the reaction Rh(EtCp)(chd)* → Rh(EtCp)* + chd* on Rh(211) precovered with 11.2 H per nm² (1.78 nm² cell, chd: 1,3-cyclohexadiene) was studied in rev-vdW-DF2, where its Rh-C distance in the transition state (breaking bond) equals 2.37 Å, its magnitude of the transition state's imaginary frequency (rigid slab) equals 123 cm-1 and its net Bader charge on the adsorbate in the transition state equals -0.06 e.